Calculated properties

rhombohedral Fe₆Ga(112̄0) surface (R3̄m) | r2SCAN meta-GGA | work function Φ: 4.73 eV